According to DFT (r2SCAN), Al₃Pd₂ [P3̄m1, no. 164] (D513 structure, in tension along [2-1-10], other stresses relaxed) (remark: past the first instability in r2SCAN) has a lowest vibrational frequency of a small supercell strained 15% in tension (rigid translations removed, imaginary shown as negative) of -1.32 THz and a lowest vibrational frequency of a small supercell strained 17.5% in tension (rigid translations removed, imaginary shown as negative) of -2.36 THz.
At the DFT (r2SCAN) level, CuZn [Pm-3m] (in tension along [111], other stresses relaxed) shows a lowest vibrational frequency of a small supercell strained 2.5% in tension (rigid translations removed, imaginary shown as negative) of 0.64 THz.
According to DFT (r2SCAN), NiSi₂ [Fm3̄m, no. 225] (fluorite-type structure, in tension along [111], other stresses relaxed) (remark: past the first instability in r2SCAN) has a lowest vibrational frequency of a small supercell strained 27.5% in tension (rigid translations removed, imaginary shown as negative) of -0.64 THz.
At the DFT (r2SCAN) level, CTa [Fm3̄m, no. 225] (in shear on (111) along [11-2], other stresses relaxed) (remark: past the first instability in r2SCAN) shows a lowest phonon frequency on a small supercell's q-grid at shear strain γ = 14% (zone-center acoustic modes omitted, negative for an unstable mode) of -1.34 THz, a lowest phonon frequency on a small supercell's q-grid at shear strain γ = 17.5% (zone-center acoustic modes omitted, negative for an unstable mode) of -2.21 THz, a lowest phonon frequency on a small supercell's q-grid at shear strain γ = 28% (zone-center acoustic modes omitted, negative for an unstable mode) of -5.68 THz and a lowest phonon frequency on a small supercell's q-grid at shear strain γ = 42% (zone-center acoustic modes omitted, negative for an unstable mode) of -13.97 THz.